Fm-3m Ca(100) on P4/nmm LaCuOS(102)
functional: r²SCAN+rVV10
remark: this method failed a lab check: work of separation
work per unit area to separate the interface into two free surfaces: 1.23 J m-2

P63mc ZnO(11-20) on P21/m HfS3(001)
functional: r²SCAN+rVV10 with HSE06 band edges
valence band step from HfS3 to ZnO: 0.241 eV
conduction band step from HfS3 to ZnO: 0.825 eV